{"compound": "triclinic RbTaOI3Br", "space_group": "#1", "method": "DFT-PBEsol", "remark": "doubtful: it includes the strain energy of another functional's geometry", "ΔE_mix vs. C2 RbTaOBr4 and C2 RbTaOI4 [meV atom⁻¹]": -0.643}
{"compound": "monoclinic RbTaOI2Br2", "space_group": "#5", "method": "rSCAN", "remark": "doubtful: it includes the strain energy of another functional's geometry", "ΔE_mix vs. C2 RbTaOBr4 and C2 RbTaOI4 [meV atom⁻¹]": -0.155}